We ran WC on Li2RhScO4 (space group P-3m1) (at the lattice parameters of Li2RhAlO4) and found that its electron effective mass is 0.82 m0.